Computed values

HSE06 on r2SCAN geometries (VASP) gives C on Ga's site at the coherent twin boundary on (111) in GaP [F-43m] (a rotation twin, charge +1) (remark: not checked against measurements; uncertain by about 0.005 eV from the potential step across the fault) a dopant segregation energy at the site closest to the fault plane, taken from the side of the polar fault with the lower dopant energy, negative values meaning segregation is favored of 0.045 eV and a minimum segregation energy over sites near the planar fault, for the side of the polar fault on which the defect has the lower energy, negative if bound to the fault of -0.033 eV.
r2SCAN gives substitutional Co on the Ti site at the maximum of the generalized stacking fault energy (GSFE) curve for 1/3[-12-10] slip on the (10-10) plane in titanium [P63/mmc, No. 194] (remark: not checked against measurements; a lower structure may be missing; this method probably overstates the magnetism) a segregation energy at the site closest to the fault plane (negative = bound) of -0.163 eV and an E_seg at the most stable site near the fault, negative for binding of -0.527 eV.
HSE06 on r2SCAN geometries (VASP) predicts that Sb on Al's site at the intrinsic stacking fault on (111) in AlN [F-43m] (charge 0) (remark: not checked against measurements) has a segregation energy at the site closest to the fault plane (negative = bound) of 0.449 eV and an E_seg at the most stable site near the fault, negative for binding of 0.014 eV.
r2SCAN+rVV10 on rescaled rev-vdW-DF2 geometries gives Co in place of one Ru atom 3.0 Å below the Ru(10-10) surface (remark: the same calculation in rev-vdW-DF2 missed its lab check on pure metals; its moment differs between functionals, so its structure may too; a lower magnetic state may have been missed; reference state: its moment differs between functionals, so its structure may too; reference state: a lower magnetic state may have been missed) an E_seg (vs. equivalent site 4.6 Å deep, negative when this site is preferred) of 0.02 eV.
RPBE on r2SCAN geometries gives Ti on Hf's site at the coherent twin boundary through the cations on (111) in HfN [Fm-3m] (remark: not checked against measurements; the reference site may not be converged) a segregation energy at the site closest to the fault plane (negative = bound) of 0.263 eV and an E_seg at the most stable site near the fault, negative for binding of 0.100 eV.
BEEF-vdW on rescaled rev-vdW-DF2 geometries gives Mg in place of one Si atom in the top plane of the Si/Ti-terminated Ti5Si3(0001) surface (Mg relaxes off the site) (remark: the same calculation in rev-vdW-DF2 missed its lab check on pure metals; not fully relaxed; reference state: run without spin, though it may be magnetic) an E_seg (vs. equivalent site 5.1 Å deep, negative when this site is preferred) of -1.62 eV.
RPBE on r2SCAN geometries gives substitutional Mn solute on the Au site at a coherent (111) twin boundary in gold [Fm-3m, No. 225] (remark: not checked against measurements) a segregation energy at the site closest to the fault plane (negative = bound) of 0.015 eV and an E_seg at the most stable site near the fault, negative for binding of 0.000 eV.
RPBE on rescaled r2SCAN geometries (VASP) gives He interstitial at the (111) intrinsic stacking fault in elemental silver [Fm-3m, No. 225] (remark: not checked against measurements) a segregation energy at the lowest-energy site in the fault (negative = bound) of -0.035 eV.
HSE06 on r2SCAN geometries (VASP) predicts that H occupying an interstitial site at a (3,1)-type single Shockley fault lying in the (0001) plane of silicon carbide [P63mc, No. 186] (4H stacking, Zhdanov indices ordered towards the Si face, total charge +1 e) (remark: not checked against measurements; a relaxation didn't converge; uncertain by about 0.005 eV from the potential step across the fault) has a guest–fault segregation energy from the favourable side of the polar fault, lowest site near its centre, negative if bound of 0.006 eV.
BEEF-vdW on rescaled rev-vdW-DF2 geometries gives substitutional Ru at the Si site 2.1 Å below the Sc-terminated ScSi(010) surface (c < a < b setting) (remark: the same calculation in rev-vdW-DF2 missed its lab check on pure metals; run without spin, though it may be magnetic; reference state: run without spin, though it may be magnetic) an E_seg (vs. equivalent site 5.4 Å deep, negative when this site is preferred) of -0.17 eV.
PBEsol on rescaled r2SCAN geometries (VASP) gives He interstitial at the (111) coherent twin boundary in indium(III) phosphide [F-43m, No. 216] (rotation-type twin, total supercell charge 0) (remark: not checked against measurements) a segregation energy at the lowest-energy site in the fault (negative = bound) of -0.168 eV.
r2SCAN predicts that S on Hf's site at the I2 stacking fault on (0001) in Hf [P63/mmc] (remark: not checked against measurements; the defect leaves one of the sites that were tried; a lower structure may be missing) has a segregation energy at the site closest to the fault plane (negative = bound) of -1.127 eV.
PBEsol on r2SCAN geometries predicts that Ir substituting for Re at the I2 intrinsic stacking fault on (0001) in rhenium [P63/mmc, No. 194] (remark: not checked against measurements) has a segregation energy at the site closest to the fault plane (negative = bound) of 0.278 eV and an E_seg at the most stable site near the fault, negative for binding of 0.001 eV.
RPBE on rescaled r2SCAN geometries (VASP) gives substitutional Ta solute on the Al site at a coherent (111) twin boundary in scandium trialuminide [Pm-3m, No. 221] (mirror-related twin domains) (remark: not checked against measurements) a segregation energy at the site closest to the fault plane (negative = bound) of -0.019 eV and an E_seg at the most stable site near the fault, negative for binding of -0.059 eV.
RPBE on r2SCAN geometries gives Si on Zr's site at the coherent twin boundary through the cations on (111) in ZrN [Fm-3m] (remark: not checked against measurements; the reference site may not be converged; a lower structure may be missing) a segregation energy at the site closest to the fault plane (negative = bound) of 0.393 eV and an E_seg at the most stable site near the fault, negative for binding of -0.150 eV.